α-Al2O3, (Zr_Al + Zr_Al) complex, minimum-energy configuration at every charge state
functional: HSE
remark: not checked against measurements
relaxation volume (charge +1, Fermi level at the valence band top): 22.0 Å³
relaxation volume (charge +1, Fermi level at the conduction band bottom): 30.2 Å³

ZrAl3 (space group I4/mmm), D0_23, relaxed tension along [110]
functional: RPBE
remark: the same calculation in r2SCAN missed its lab check
ideal tensile strength (first peak of the true stress): 15.7 GPa

P diffusion toward the bulk at the tetragonal MoSi2(112) surface with Si termination, 1.2 phosphorus atoms nm⁻², surface to subsurface (depth ≤ 2.15 Å), most stable site in each region
functional: RPBE + harmonic transition-state theory on rescaled rev-vdW-DF2 geometries and vibrations
remark: not checked against measurements; the saddle leads to a state with a displaced host atom
log10 of the rate constant in s⁻¹ (200 °C): -34.4
log10 of the rate constant in s⁻¹ (300 °C): -26.2
log10 of the rate constant in s⁻¹ (400 °C): -20.4

GaN, point defect Ag_i, defect charge of +1
functional: r²SCAN
remark: such values missed their lab check
initial-state N 1s binding-energy shift from the perfect crystal (mean over 2 atoms 1.9 Å from the defect's centre): 0.73 eV
initial-state N 1s binding-energy shift from the perfect crystal (one atom 2.4 Å from the defect's centre): 0.57 eV
initial-state N 1s binding-energy shift from the perfect crystal (one atom 2.7 Å from the defect's centre): -0.32 eV
initial-state N 1s binding-energy shift from the perfect crystal (one atom 3.1 Å from the defect's centre): 1.03 eV
initial-state N 1s binding-energy shift from the perfect crystal (mean over 2 atoms 3.5 Å from the defect's centre): 0.51 eV

Ni(CH2CHCH2)Cp adsorbed on Al/Ni-terminated NiAl(110) precovered with 22.4 Ni per nm², 0.94 nm² of surface per periodic cell
functional: rev-vdW-DF2
remark: this method missed its lab check on clean surfaces
formation energy (against Ni(CH2CHCH2)Cp(g)): -3.16 eV

atomic H adsorbed on Ir(111) precovered with 2.5 (Cp) per nm², 1.61 nm² cell
functional: rev-vdW-DF2
net Bader charge on the adsorbate: -0.12 e
work function change on adsorption: 0.01 eV
highest harmonic wavenumber of the adsorbate: 2069 cm-1

reaction Ru(cymene)(tmm)* → Ru(CH2C(CH)CH2)(cymene)* + H* on Ru(0001) precovered with 7.5 CO per nm², 1.59 nm² cell, cymene: p-cymene, tmm: trimethylenemethane
functional: harmonic transition-state theory on rev-vdW-DF2
remark: this method missed its lab check on clean surfaces' barriers; a lower path may have been missed; any barrier to entering the layer is left out; may be too fast, as any rise to the separated fragments isn't counted
log10 of the reaction probability per collision from the gas (300 °C, if the layer doesn't block it): 0.0

bare Rh(111), surface Rh atom (bonded to 9 Rh, and to In of the adsorbate; 0.1 Å below the adsorbate-free surface's top heavy atom; one of 3 alike) beside intact adsorbed InCl3, coverage 1.01 per nm²
functional: r²SCAN ΔSCF on r²SCAN+rVV10 geometries
remark: its lab check passed, but had no case like this; at best metastable, as a reacted form is lower
core-level Rh 3d5/2 binding energy (from the Fermi level, calibrated to one measured line): 306.73 eV
core-level Rh 3d5/2 binding-energy shift (relative to the substrate's own line): -0.49 eV
initial-state part of the Rh 3d5/2 shift (relative to the substrate's own line): -0.60 eV
final-state (screening) part of the Rh 3d5/2 shift (relative to the substrate's own line): 0.11 eV

O interstitial near the amorphous Al2O3/amorphous InGaZn4O7 interface, distance to interface 2 = 6.4 Å, in a-InGaZn4O7, CN(In) = 3 at q = 0, CN(In) = 3 at q = -2
functional: HSE
remark: one site in one model; its depth differs with its charge
net spin moment (charge state -2): 0.00 μB
length of the O atom's shortest bond, to In (charge state -2): 2.065 Å
intrinsic atomic orbital (IAO) charge of the O atom (charge state -2): -0.87 e

adsorbate-free hexagonal-phase La2O3(0001), ordered monolayer of the sulfonic acid C6H6O3S (R-SO3H → RSO3* + H*, R = phenyl, H* on a surface anion), grafting density 3.74 molecules/nm², 2 per simulation cell
functional: optB88-vdW on rev-vdW-DF2 geometries
remark: not checked against measurements; includes a rearrangement of the surface
reaction energy per molecule (from the uncoated surface and the gas, negative if favourable): -3.12 eV

(2×1)-reconstructed Si(100) surface with one Si–OH and one Si–H per dimer, all Si–OH on the same side of the row, F atom (bonded to Si of the surface; one of 3 alike) of reacted ClF3 (split into Cl (on Si) and 3 × F (on Si)), θ = 0.85 nm⁻²
functional: r²SCAN ΔSCF on r²SCAN+rVV10 geometries
remark: not checked against measurements; the surface is metastable, as it has a lower form; other products may be lower
core-level F 1s binding-energy shift (relative to F bonded to Cl in gaseous ClF3, a mean over 3 such atoms): -3.51 eV
initial-state part of the F 1s shift (relative to F bonded to Cl in gaseous ClF3, a mean over 3 such atoms): -1.81 eV
final-state (screening) part of the F 1s shift (relative to F bonded to Cl in gaseous ClF3, a mean over 3 such atoms): -1.70 eV

reaction MoCp(CO)2(NO)(g) + 1/12 N2H4(g) → Mo(s) + 5/6 CpH(g) + 17/6 CO(g) + 7/12 N2(g) + 1/6 H2O(g)
functional: CCSD(T) with measured sublimation enthalpies
reaction enthalpy at 298 K: -0.43 eV